DFT results

AgInZrS4 (Imma); r2SCAN + spin-orbit coupling (remark: The undoped crystal's own electrons and holes change the coefficient by 10 μV/K or more up to 10¹⁸ per cm³ at 900 K, and the second set's often at heavier doping and lower temperature too. Those values hang on the gap, and on giving electrons and holes the same relaxation time. r2SCAN usually makes a gap too narrow. HSE06 gives these bands a gap of 1.45 eV); intrinsic thermopower at 600 K with a scattering rate proportional to the density of states: -726 uV/K; intrinsic thermopower at 900 K with a scattering rate proportional to the density of states: -485 uV/K
tetragonal AgCd₂GaS₄ (I4̄2m), electron carriers; r2SCAN + spin-orbit coupling; thermopower S with 1e+18 carriers/cm³ at 600 K: -359 uV/K; thermopower S with 1e+19 carriers/cm³ at 600 K: -175 uV/K; thermopower S with 1e+20 carriers/cm³ at 600 K: -56 uV/K
tetragonal MgCdSi₂P₄ (I4̄); r2SCAN; elastic stiffness constant C11: 127 GPa; elastic stiffness constant C12: 57.1 GPa; elastic stiffness constant C13: 66.5 GPa; elastic stiffness constant C33: 100 GPa; elastic stiffness constant C44: 56.3 GPa; elastic stiffness constant C66: 49.2 GPa
rhombohedral Pb₂O₃ (R3̄); HSE06; high-frequency dielectric constant: 4.99; index of refraction (n): 2.23; birefringence magnitude: 0.168; normal-incidence reflectivity from ε∞: 0.146; electronic polarisability: 12.1 Å³ per formula unit